Computed values

compound, method, remark, energy difference between substitutional Cl and the most stable state of Cl there [eV], energy of interstitial or interstitialcy Cl above the most favourable Cl configuration there [eV]
diffusive transport of chlorine along the Σ3[11̄0](112) symmetric tilt GB in molybdenum (bcc), RPBE, the same calculation in r2SCAN missed its lab check, 0.00, 1.38